Computed values

compound, space group, system, method, remark, result
GeS2, I-42d, "ε_[110] = -2.4%, uniaxial", DFT-r2SCAN, without LO-TO splitting, ω_max(Γ) 404 cm^-1
Ti6MoWCo4, I4/mmm, -, DFT-r2SCAN, without LO-TO splitting, ω_max(Γ) 325 cm^-1
Ba2RuGaO6, Fm-3m, -, DFT-r2SCAN, not the ground state; without LO-TO splitting, ω_max(Γ) 730 cm^-1
Ga2Al5P7, Imm2, -, DFT-PBEsol, doubtful, electron band mass 0.33 m₀
Sc3AlN, P63/mmc, -, DFT-r2SCAN, -, atomic volume 18 A^3/atom
Mg2SnGeO6, R3, -, DFT-r2SCAN, -, minimum optical phonon frequency ω_min at the Γ point (imaginary modes negative) 175.8 cm^-1
CaRh2ZnSi, I4mm, at 5 GPa, DFT (LDA), -, mean density of states in a window of roughly ±0.2 eV centred on EF 0.232 states/eV per atom
La6N4SO, C2/m, -, MACE-MPA-0 (machine-learned potential), -, formation energy -1.8 eV atom⁻¹